{"formula": "YVO4", "sg": "I41/amd", "case": "-1.5% biaxial strain in the (001) plane", "xc": "CHGNet 0.3.0 (machine-learned potential)", "energy relative to the unstrained structure [meV atom⁻¹]": 3.845, "average of the two in-plane principal stresses (tension taken as positive) [GPa]": -3.121}
{"formula": "gallium aluminum phosphide (GaAl₂P₃)", "sg": "Cmc2₁", "xc": "DFT-LDA", "average volume per atom [A^3/atom]": 20.0}
{"formula": "Ga₄BAs₅", "sg": "I4̄", "xc": "PET-MAD-S 1.6 (machine-learned potential)", "Voigt–Reuss–Hill shear modulus [GPa]": 52.69, "polycrystalline Young's modulus (Hill) [GPa]": 127.9, "C11 [GPa]": 133.3, "C12 [GPa]": 38.68, "C13 [GPa]": 49.76, "C33 [GPa]": 126.2}
{"formula": "cadmium orthogermanate (Cd₂GeO₄)", "sg": "C2/m", "case": "constrained to the Cd₂SnO₄ lattice", "xc": "SevenNet-l3i5+D3(BJ) (machine-learned potential)", "remark": "without LO-TO splitting", "maximum zone-center phonon frequency (no LO-TO splitting) [1/cm]": 594}